Simulation summary

Within harmonic transition-state theory on optB88-vdW//rev-vdW-DF2, the reaction Ti(cyclo[CCHCHCHCHCH])(C6H6)* → Ti(C6H6)* + cyclo[CCHCHCHCHCH]* on Al-terminated γ-TiAl(110) (remark: the same calculation in rev-vdW-DF2 missed its lab check on barriers; the program warned about an electronic state) is found to have a decadic logarithm of the forward rate coefficient in s⁻¹ at 200 °C of 11.0, a decadic logarithm of the forward rate coefficient in s⁻¹ at 300 °C of 11.3, a decadic logarithm of the forward rate coefficient in s⁻¹ at 400 °C of 11.5 and a log₁₀(k_−1/s⁻¹), reverse step, per site with θ = 1 for each reacting adsorbate, T = 300 °C of 9.2.
Within harmonic transition-state theory on r²SCAN+rVV10//rev-vdW-DF2, the reaction cyclo[CCHCHCHCHCH]* → cyclo[CCCHCHCHCH]* + H* on Mo(321) (remark: the same calculation in rev-vdW-DF2 missed its lab check on barriers) is found to have a decadic logarithm of the forward rate coefficient in s⁻¹ at 200 °C of 8.9, a decadic logarithm of the forward rate coefficient in s⁻¹ at 300 °C of 9.7, a decadic logarithm of the forward rate coefficient in s⁻¹ at 400 °C of 10.3 and a log₁₀(k_−1/s⁻¹), reverse step, per site with θ = 1 for each reacting adsorbate, T = 300 °C of 2.6.
Within harmonic transition-state theory on optB88-vdW//rev-vdW-DF2, CH3N(CH3)CH2C(CH2)O* + O* -> CH3N(CH2)CH2C(CH2)O* + OH* on Cu (111) (remark: the same calculation in rev-vdW-DF2 missed its lab check on barriers) is found to have a log₁₀(k_1/s⁻¹), forward step, per site with θ = 1 for each adsorbed reactant, T = 200 °C of 1.6, a log₁₀(k_1/s⁻¹), forward step, per site with θ = 1 for each adsorbed reactant, T = 300 °C of 3.5, a log₁₀(k_1/s⁻¹), forward step, per site with θ = 1 for each adsorbed reactant, T = 400 °C of 4.9 and a log₁₀(k_−1/s⁻¹), reverse step, per site with θ = 1 for each reacting adsorbate, T = 300 °C of 5.3.
Within harmonic transition-state theory on r²SCAN+rVV10//rev-vdW-DF2, the reaction AlH2* → AlH* + H* on Al/Ir-terminated IrAl(110) (remark: the same calculation in rev-vdW-DF2 missed its lab check on barriers; a bond is so stretched that an adsorbate may be little more than its pieces) is found to have a decadic logarithm of the forward rate coefficient in s⁻¹ at 200 °C of 11.7, a decadic logarithm of the forward rate coefficient in s⁻¹ at 300 °C of 12.0 and a decadic logarithm of the forward rate coefficient in s⁻¹ at 400 °C of 12.2.
splitting of chemisorbed CH3O into adsorbed HCHO and a hydrogen adatom on Si-terminated NiSi2(111) was studied in harmonic transition-state theory on r²SCAN+rVV10//rev-vdW-DF2 (remark: the same calculation in rev-vdW-DF2 missed its lab check on barriers; the barrier may be too low, as DFT didn't follow the whole path), where its decadic logarithm of the forward rate coefficient in s⁻¹ at 200 °C equals -6.1, its decadic logarithm of the forward rate coefficient in s⁻¹ at 300 °C equals -2.9, its decadic logarithm of the forward rate coefficient in s⁻¹ at 400 °C equals -0.6 and its log₁₀(k_−1/s⁻¹), reverse step, per site with θ = 1 for each reacting adsorbate, T = 300 °C equals 3.6.
CHCHC* → C2H2* + C* on the Mo/N-terminated β-Mo2N(001) surface was studied in harmonic transition-state theory on rev-vdW-DF2 (remark: this method missed its lab check on barriers; the surface itself rearranges), where its decadic logarithm of the forward rate coefficient in s⁻¹ at 200 °C equals 6.8, its decadic logarithm of the forward rate coefficient in s⁻¹ at 300 °C equals 7.8, its decadic logarithm of the forward rate coefficient in s⁻¹ at 400 °C equals 8.6 and its log₁₀(k_−1/s⁻¹), reverse step, per site with θ = 1 for each reacting adsorbate, T = 300 °C equals -2.1.
Within harmonic transition-state theory on optB88-vdW//rev-vdW-DF2, the MoSi2(10-11) surface reaction COH* → CO* + H* (hexagonal crystal structure, Si-terminated slab) (remark: the same calculation in rev-vdW-DF2 missed its lab check on barriers) is found to have a decadic logarithm of the forward rate coefficient in s⁻¹ at 200 °C of 6.2, a decadic logarithm of the forward rate coefficient in s⁻¹ at 300 °C of 7.4, a decadic logarithm of the forward rate coefficient in s⁻¹ at 400 °C of 8.2 and a log₁₀(k_−1/s⁻¹), reverse step, per site with θ = 1 for each reacting adsorbate, T = 300 °C of -2.9.
the reaction CN* → C* + N* on Si-terminated tetragonal WSi2(112) was studied in harmonic transition-state theory on rev-vdW-DF2 (remark: this method missed its lab check on barriers; a much lower path may exist), where its decadic logarithm of the forward rate coefficient in s⁻¹ at 200 °C equals -10.2, its decadic logarithm of the forward rate coefficient in s⁻¹ at 300 °C equals -6.5 and its decadic logarithm of the forward rate coefficient in s⁻¹ at 400 °C equals -3.9.
Within harmonic transition-state theory on r²SCAN+rVV10//rev-vdW-DF2, the reaction AlH2(Cp)* → AlH2* + (Cp)* on Al/Sc-terminated Al3Sc(111) (remark: the same calculation in rev-vdW-DF2 missed its lab check on barriers) is found to have a decadic logarithm of the forward rate coefficient in s⁻¹ at 200 °C of 10.8, a decadic logarithm of the forward rate coefficient in s⁻¹ at 300 °C of 11.1, a decadic logarithm of the forward rate coefficient in s⁻¹ at 400 °C of 11.4, a log₁₀(k_−1/s⁻¹), reverse step, per site with θ = 1 for each reacting adsorbate, T = 300 °C of 3.2 and a log10 of the reaction probability per gas-surface collision at 300 °C of 0.0.
Within harmonic transition-state theory on optB88-vdW//rev-vdW-DF2, the dissociation of adsorbed CH2CHCH2 into adsorbed CH2CCH2 and H on Ru(0001) (remark: the same calculation in rev-vdW-DF2 missed its lab check on barriers) is found to have a decadic logarithm of the forward rate coefficient in s⁻¹ at 200 °C of 10.1, a decadic logarithm of the forward rate coefficient in s⁻¹ at 300 °C of 10.7, a decadic logarithm of the forward rate coefficient in s⁻¹ at 400 °C of 11.1 and a log₁₀(k_−1/s⁻¹), reverse step, per site with θ = 1 for each reacting adsorbate, T = 300 °C of 8.7.
splitting of chemisorbed CH3CH2CH3 into adsorbed CH3CH2CH2 and a hydrogen adatom on Al-terminated Al3Ti(110) was studied in harmonic transition-state theory on RPBE//rev-vdW-DF2 (remark: the reactant is unbound in this method, so this means little), where its decadic logarithm of the forward rate coefficient in s⁻¹ at 200 °C equals -6.8, its decadic logarithm of the forward rate coefficient in s⁻¹ at 300 °C equals -3.6 and its decadic logarithm of the forward rate coefficient in s⁻¹ at 400 °C equals -1.3.
the reaction Pt(MeCp)(CH3)* → Pt(MeCp)* + CH3* on Pt(111) was studied in harmonic transition-state theory on optB88-vdW//rev-vdW-DF2 (remark: the same calculation in rev-vdW-DF2 missed its lab check on barriers), where its decadic logarithm of the forward rate coefficient in s⁻¹ at 200 °C equals 6.4, its decadic logarithm of the forward rate coefficient in s⁻¹ at 300 °C equals 7.5, its decadic logarithm of the forward rate coefficient in s⁻¹ at 400 °C equals 8.3 and its log₁₀(k_−1/s⁻¹), reverse step, per site with θ = 1 for each reacting adsorbate, T = 300 °C equals 4.8.
Within harmonic transition-state theory on r²SCAN+rVV10//rev-vdW-DF2, the reaction Ti(HN(CH3)2)Cp(NH)* → TiCp(NH)* + HN(CH3)2* on N/Ti-terminated TiN(100) (remark: the same calculation in rev-vdW-DF2 missed its lab check on barriers; no saddle, as the path falls straight to the products) is found to have a decadic logarithm of the forward rate coefficient in s⁻¹ at 200 °C of 11.9, a decadic logarithm of the forward rate coefficient in s⁻¹ at 300 °C of 12.2, a decadic logarithm of the forward rate coefficient in s⁻¹ at 400 °C of 12.4 and a log₁₀(k_−1/s⁻¹), reverse step, per site with θ = 1 for each reacting adsorbate, T = 300 °C of 8.6.
splitting of chemisorbed MoO2Cl2 into adsorbed MoOCl2 and an oxygen adatom on Si-terminated Mo3Si(110) was studied in harmonic transition-state theory on rev-vdW-DF2 (remark: this method missed its lab check on barriers; it probably has a faster way to split), where its decadic logarithm of the forward rate coefficient in s⁻¹ at 200 °C equals 5.9, its decadic logarithm of the forward rate coefficient in s⁻¹ at 300 °C equals 7.2, its decadic logarithm of the forward rate coefficient in s⁻¹ at 400 °C equals 8.2, its log₁₀(k_−1/s⁻¹), reverse step, per site with θ = 1 for each reacting adsorbate, T = 300 °C equals 7.0 and its log10 of the reaction probability per gas-surface collision at 300 °C equals 0.0.
the splitting of surface-bound AlH2(acac) into AlH2 and acac adsorbates on the CoAl(110) surface terminated by aluminum and cobalt (acac: acetylacetonate) was studied in harmonic transition-state theory on r²SCAN+rVV10//rev-vdW-DF2 (remark: the same calculation in rev-vdW-DF2 missed its lab check on barriers; a much lower path may exist; the slab's lower magnetic state isn't used), where its decadic logarithm of the forward rate coefficient in s⁻¹ at 200 °C equals -8.6, its decadic logarithm of the forward rate coefficient in s⁻¹ at 300 °C equals -5.2, its decadic logarithm of the forward rate coefficient in s⁻¹ at 400 °C equals -2.7, its log₁₀(k_−1/s⁻¹), reverse step, per site with θ = 1 for each reacting adsorbate, T = 300 °C equals 4.9 and its log10 of the reaction probability per gas-surface collision at 300 °C equals 0.0.
Within harmonic transition-state theory on RPBE//rev-vdW-DF2, the reaction Al(acac)(CH3)2* → Al(CH3)2* + acac* on Rh(111) (acac: acetylacetonate) (remark: a bond is so stretched that an adsorbate may be little more than its pieces; the reactant is unbound in this method, so this means little) is found to have a decadic logarithm of the forward rate coefficient in s⁻¹ at 200 °C of 5.6, a decadic logarithm of the forward rate coefficient in s⁻¹ at 300 °C of 7.2 and a decadic logarithm of the forward rate coefficient in s⁻¹ at 400 °C of 8.3.
the elementary step CH3CHCH* → CH3CCH* + H* over the silicon-terminated (021) facet of C49-phase TiSi2 (axis convention a < c < b) was studied in harmonic transition-state theory on RPBE//rev-vdW-DF2, where its decadic logarithm of the forward rate coefficient in s⁻¹ at 200 °C equals 1.5, its decadic logarithm of the forward rate coefficient in s⁻¹ at 300 °C equals 3.4, its decadic logarithm of the forward rate coefficient in s⁻¹ at 400 °C equals 4.8 and its log₁₀(k_−1/s⁻¹), reverse step, per site with θ = 1 for each reacting adsorbate, T = 300 °C equals 6.2.
the reaction Ta(C2H5)F4* → Ta(C2H4)F4* + H* on Al-terminated Al3Ta(110) was studied in harmonic transition-state theory on optB88-vdW//rev-vdW-DF2 (remark: the same calculation in rev-vdW-DF2 missed its lab check on barriers; the barrier may be too low, as DFT didn't follow the whole path), where its decadic logarithm of the forward rate coefficient in s⁻¹ at 200 °C equals 5.1, its decadic logarithm of the forward rate coefficient in s⁻¹ at 300 °C equals 6.4, its decadic logarithm of the forward rate coefficient in s⁻¹ at 400 °C equals 7.3 and its log₁₀(k_−1/s⁻¹), reverse step, per site with θ = 1 for each reacting adsorbate, T = 300 °C equals 8.5.
Within harmonic transition-state theory on r²SCAN+rVV10//rev-vdW-DF2, Al(C2H5)2* → Al(C2H5)* + C2H5* on Al-terminated RuAl(100) (remark: the same calculation in rev-vdW-DF2 missed its lab check on barriers) is found to have a decadic logarithm of the forward rate coefficient in s⁻¹ at 200 °C of 4.1, a decadic logarithm of the forward rate coefficient in s⁻¹ at 300 °C of 5.6, a decadic logarithm of the forward rate coefficient in s⁻¹ at 400 °C of 6.6 and a log₁₀(k_−1/s⁻¹), reverse step, per site with θ = 1 for each reacting adsorbate, T = 300 °C of 9.7.
the dissociation step Al(N(CH3)2)3Cl(ad) → Al(N(CH3)2)3(ad) + Cl(ad) on the Al/Rh-terminated RhAl(110) slab was studied in harmonic transition-state theory on r²SCAN+rVV10//rev-vdW-DF2 (remark: the same calculation in rev-vdW-DF2 missed its lab check on barriers), where its decadic logarithm of the forward rate coefficient in s⁻¹ at 200 °C equals 3.3, its decadic logarithm of the forward rate coefficient in s⁻¹ at 300 °C equals 5.2, its decadic logarithm of the forward rate coefficient in s⁻¹ at 400 °C equals 6.5 and its log₁₀(k_−1/s⁻¹), reverse step, per site with θ = 1 for each reacting adsorbate, T = 300 °C equals 2.0.
Within harmonic transition-state theory on RPBE//rev-vdW-DF2, the Langmuir–Hinshelwood reaction Si3H8* + F* → SiH3SiH2SiH2* + HF* on the Si termination of IrSi(011) (axis convention b < a < c) is found to have a log₁₀(k_1/s⁻¹), forward step, per site with θ = 1 for each adsorbed reactant, T = 200 °C of -4.1, a log₁₀(k_1/s⁻¹), forward step, per site with θ = 1 for each adsorbed reactant, T = 300 °C of -1.2 and a log₁₀(k_1/s⁻¹), forward step, per site with θ = 1 for each adsorbed reactant, T = 400 °C of 0.8.
the reaction Ta(NH2)F5* → Ta(NH2)F4* + F* on N-terminated ε-TaN(10-11) was studied in harmonic transition-state theory on optB88-vdW//rev-vdW-DF2 (remark: the same calculation in rev-vdW-DF2 missed its lab check on barriers; a bond is so stretched that an adsorbate may be little more than its pieces; the path may not begin at the reactant's pose; the saddle is mainly another motion than the bond's breaking), where its decadic logarithm of the forward rate coefficient in s⁻¹ at 200 °C equals 11.9, its decadic logarithm of the forward rate coefficient in s⁻¹ at 300 °C equals 12.1 and its decadic logarithm of the forward rate coefficient in s⁻¹ at 400 °C equals 12.3.
Within harmonic transition-state theory on RPBE//rev-vdW-DF2, CHCHCC* → C2H2* + C2* on Si-terminated CoSi2(111) is found to have a decadic logarithm of the forward rate coefficient in s⁻¹ at 200 °C of 1.9, a decadic logarithm of the forward rate coefficient in s⁻¹ at 300 °C of 3.8, a decadic logarithm of the forward rate coefficient in s⁻¹ at 400 °C of 5.2 and a log₁₀(k_−1/s⁻¹), reverse step, per site with θ = 1 for each reacting adsorbate, T = 300 °C of 5.0.
Within harmonic transition-state theory on RPBE//rev-vdW-DF2, the reaction Ni(CH3CH(CH3)NCHCHNC(CH3)CH3)(iPr-dad)* → Ni(iPr-dad)* + CH3CH(CH3)NCHCHNC(CH3)CH3* on Al/Ni-terminated NiAl(110) (iPr-dad: 1,4-diisopropyl-1,4-diazabutadiene) (remark: the barrier may be far too high, as the path may not begin at the reactant's lowest pose) is found to have a decadic logarithm of the forward rate coefficient in s⁻¹ at 200 °C of 2.5, a decadic logarithm of the forward rate coefficient in s⁻¹ at 300 °C of 4.2, a decadic logarithm of the forward rate coefficient in s⁻¹ at 400 °C of 5.5 and a log₁₀(k_−1/s⁻¹), reverse step, per site with θ = 1 for each reacting adsorbate, T = 300 °C of -8.8.